First-principles data

Task: estimate the DFT-HSE06 result for LuWO4 (space group Cmmm).
Answer: formation energy -2.60 eV/atom